[PET-OMat-S (machine-learned potential)] Zr5ZnSb3 (P6_3/mcm, no. 193), Li-for-Zn substitution, 1 in 4: substitution energy E_sub = 0.95 eV
[r2SCAN meta-GGA] PdAgO2 (C2/m), neutral Ag-on-Pd antisite (6-fold site), 24-atom cell, from the pure elements: formation enthalpy = 2.31 eV
[DFT (PBEsol)] cupric molybdate-III(001) surface (P-1, no. 2), 5.8 Å film (remark: not the ground state; doubtful: two programs disagree under PBEsol): net spin moment = 0.15 μB/atom
[HSE06 hybrid DFT] BaMgS2(001) surface (Pnma, no. 62), 6.9 Å film: ionization potential = 6.39 eV
[r2SCAN meta-GGA] Fe10B4GaGe (I422): net spin moment = 1.47 μB/atom
[optB88-vdW] Y2SiS(101) surface (I4_1/amd, no. 141), 10.1 Å film: density of electronic states g(E) within roughly 0.2 eV on either side of the Fermi level = 0.300 states/eV per atom
[r2SCAN meta-GGA] InMnI3, (110)-oriented film, about 8 Å thick (on the ordered crystal's own axes) (remark: not the ground state): ionization potential = 5.98 eV
[EAM (force field)] Au7Ag6(10-11) surface (R-3m, no. 166), 4.6 Å film: γ_surf = 0.92 J/m²
[r2SCAN meta-GGA] ThSi2-type yttrium disilicide (I4_1/amd, no. 141): cell length a = 3.994 Å, unit-cell parameter c = 14.40 Å [experiment: a = 4.04, c = 13.42 Å (alpha-ThSi2 type)]
[PET-OMat-S (machine-learned potential)] V2ZnHg3Ga2 (Fmmm): atomic volume = 17.4 Å^3/atom
[r2SCAN meta-GGA] Hf2ZrC2N (Cm, no. 8): atomic volume = 12.4 Å^3/atom
[HSE12s] Ca3Au2Ga7 (C2/m, no. 12), neutral H interstitial, 36-atom cell: density of electronic states g(E) within roughly 0.4 eV on either side of the Fermi level = 0.286 states/eV per atom